r2SCAN gives an In atom (with a share of the trapped electrons; neighbours O at 2.02, 2.03 and 2.12 Å; nearest metal Ga at 2.80 Å; 1.83 Å from the defect) at an O vacancy (charge 0; the missing O was bonded to 2 In and 1 Ga; nearest metals In at 1.7 Å, Ga at 1.7 Å, In at 1.8 Å, Zn at 3.4 Å and In at 3.8 Å) in low-density a-InGaZnO4 (ρ = 4.75 g/cm³) (remark: such values missed their lab check, which had only other elements; a learned potential made the glass) a ¹¹⁵In C_Q of -245 MHz and an electric-field-gradient (EFG) asymmetry η of 0.75.
optB88-vdW//rev-vdW-DF2 predicts that the reaction Al(CH3)Cl* → Al(CH3)* + Cl* on Al/Sc-terminated Al3Sc(111) (remark: this method puts whole depositions too far uphill) has a reaction energy with each species adsorbed separately of 0.04 eV.
optB88-vdW//r2SCAN+rVV10 gives the reaction O-H* + Si3H8 → O-SiH(SiH3)2* + H2 on a-Al2O3 (7.2 OH/nm²) (1.11 nm² surface unit cell) (remark: r2SCAN+rVV10 missed its lab check on barriers; a higher saddle may lie on the way; one patch of a glass that a learned potential made; other bonds change too; the slab has a lower form) an E_TS − E(separated reactants) of 0.12 eV.
ωB97M-V//r2SCAN+rVV10 gives the reaction OH* + BuSH → SBu* + H2O (BuSH = butanethiol) on a-Ta2O5 (4.7 OH/nm²) (1.27 nm² surface unit cell) (remark: not checked against measurements; one patch of a glass that a learned potential made; the slab has a lower form) a reaction energy with the products still adsorbed, referenced to the separated reactants of -0.83 eV, an overall reaction energy, separated reactants to separated products of -0.05 eV and a reaction energy for desorption of the gaseous product of 0.78 eV.
harmonic transition-state theory on r2SCAN+rVV10//rev-vdW-DF2 predicts that the reaction Ir(EtCp)(cod)* → Ir(cyclo[CCH2CH2CHCHCH2CH2CH])(EtCp)* + H* on Si-terminated IrSi(011) (axes b < a < c) (cod: 1,5-cyclooctadiene) (remark: the same calculation in rev-vdW-DF2 missed its lab check on barriers; the barrier may be too low, as DFT didn't follow the whole path; the barrier may be far too high, as the path may not begin at the reactant's lowest pose) has a log10 of the rate constant of the forward reaction in s⁻¹ at 200 °C of 11.4, a log10 of the rate constant of the forward reaction in s⁻¹ at 300 °C of 11.7, a log10 of the rate constant of the forward reaction in s⁻¹ at 400 °C of 11.9, a log10 of the reverse rate constant in s⁻¹ at 300 °C, per site at unit coverages of 0.5 and a log₁₀ of the surface reaction probability per collision from the gas phase at 300 °C of 0.0.
r2SCAN-D4//ωB97X-D3(BJ) predicts that the gas-phase dissociative electron attachment e⁻ + MoO(acac) → Mo(acac) + O⁻ (acac: acetylacetonato) (remark: not checked against measurements; a ground state's spin is unsure) has a reaction threshold energy from thermochemistry at 0 K of 5.81 eV.
scalar-relativistic Hartree-Fock gives the isolated neutral Ne–W diatomic system (lowest electronic state found, head-on collision, vs. center-of-mass energy) (remark: not checked against measurements) a distance of closest approach at 1000 eV of 0.512 Å and a distance of closest approach at 3000 eV of 0.3506 Å.
RPBE//r2SCAN+rVV10 predicts that the etch step *RhCl + *Cl → RhCl2(g) (the Rh is an adatom, and takes Cl from the terrace) on Rh(111) at a terrace loading of 4.0 Cl/nm² (surface unit cell of 0.99 nm²) (remark: not checked against measurements; its electronic state is in doubt; r2SCAN+rVV10's magnetism here may be an artefact; the open-shell product is less sure) has a ΔE_rxn (to separated products) of 2.10 eV, a desorption energy of the gaseous reaction product of 2.40 eV and a desorption energy of the gas-phase product from its most stable adsorbed configuration found of 2.64 eV.